DFT results

Hg3MoO6 (P-1, #2) | r2SCAN+rVV10 | ρ_calc 8.82 g/cm³ | energy relative to competing phases 37 meV per atom | cohesive energy 3.64 eV atom⁻¹
U9Si2C8 (I4/mmm, #139) | DFT-PBE | ρ_calc 12.91 g/cm³ | energy relative to competing phases 20 meV per atom | cohesive energy 6.92 eV atom⁻¹ | N(E_F) 1.67 per eV per atom
TiCuSiH (P4/nmm, #129) | DFT-r2SCAN | ρ_calc 5.53 g/cm³ | energy relative to competing phases 16 meV per atom | cohesive energy 4.31 eV atom⁻¹ | N(E_F) 0.19 per eV per atom
Rb2SF6 (Pc) | DFT-r2SCAN | ρ_calc 3.15 g/cm³ | energy relative to competing phases 34 meV per atom | cohesive energy 3.34 eV atom⁻¹
LiAlGeN2 (P-3m1, #164) | r2SCAN+rVV10 | ρ_calc 3.82 g/cm³ | cohesive energy 4.50 eV atom⁻¹
Fe3CrO6 (C2/m, #12) | r2SCAN+U | ρ_calc 4.79 g/cm³ | energy relative to competing phases 47 meV per atom
BaNi3O6 (P-31m) | DFT-r2SCAN | ρ_calc 5.30 g/cm³ | energy relative to competing phases 19 meV per atom | cohesive energy 4.80 eV atom⁻¹
Rb2Cd2Br5Cl (P4/m, #83) | DFT-PBEsol | ρ_calc 4.45 g/cm³
TlAuSe3 (C2/c, #15) | r2SCAN+rVV10 | ρ_calc 7.83 g/cm³ | cohesive energy 3.01 eV atom⁻¹
Fe3Rh5 (P4/mmm, #123) | DFT-r2SCAN | ρ_calc 10.62 g/cm³ | energy relative to competing phases 75 meV per atom | cohesive energy 5.25 eV atom⁻¹ | N(E_F) 0.72 per eV per atom
Lu2NpSc2Pt5 (Cmcm, #63) | DFT-r2SCAN | ρ_calc 13.50 g/cm³ | energy relative to competing phases 40 meV per atom | cohesive energy 6.20 eV atom⁻¹ | N(E_F) 0.65 per eV per atom
Lu2Ir3B6 (Cmmm) | DFT-r2SCAN | ρ_calc 12.93 g/cm³ | energy relative to competing phases 14 meV per atom | cohesive energy 6.81 eV atom⁻¹ | N(E_F) 0.21 per eV per atom